Simulation summary

Within r2SCAN+rVV10, TiRb2Cl5F (I4mm, no. 107) is found to have an electron mass (in the ab plane) of 2.2 m_e and an electron mass (along c) of 40 m_e.

CaLa2VO6 (P21/c) was studied in r2SCAN+U, where its electron mass (along b) equals 1.9 m_e, its electron mass (at 4° from a) equals 2.4 m_e and its electron mass (at 4° from the normal to the ab plane) equals 7.3 m_e.

LuNa3Si2O7 (P63/m, no. 176) was studied in DFT (r2SCAN), where its electron mass (in the ab plane) equals 0.52 m_e and its electron mass (along c) equals 0.51 m_e.

UBi2Ag2S6 (C2/m, no. 12) was studied in r2SCAN+rVV10, where its electron mass (along [10−1]) equals 1.8 m_e, its electron mass (along b) equals 2.7 m_e and its electron mass (at 6° from [101]) equals 3.1 m_e.

Within DFT (r2SCAN), BiLa3O4Se3 (Amm2, no. 38) is found to have an electron mass (along a) of 0.11 m_e, an electron mass (along b) of 2.2 m_e and an electron mass (along c) of 5.8 m_e.

Within r2SCAN+rVV10, AcSeI (P4/nmm, no. 129) is found to have an electron mass (in the ab plane) of 0.52 m_e and an electron mass (along c) of 0.63 m_e.

NbLiTe3O12 (P2, no. 3) was studied in DFT (r2SCAN), where its electron mass (along b) equals 0.53 m_e, its electron mass (at 5° from the normal to the ab plane) equals 0.56 m_e and its electron mass (at 5° from a) equals 0.81 m_e.

TaLaO4 (Pbca, no. 61) was studied in DFT (r2SCAN), where its electron mass (along b) equals 0.33 m_e and its electron mass (along a) equals 0.51 m_e.